First-principles data

Mo (space group Im-3m), interstitial-interstitial C–O complex, pair at 2.64 Å in a cell of 108 lattice sites, bridged by 2 host atoms, 6 Mo in the first shell of C, 4 in that of O / r2SCAN (remark: not checked against measurements; the interaction reaches far, so further shells and periodic images may matter) / binding energy of the complex (positive if association is favoured) 0.393 eV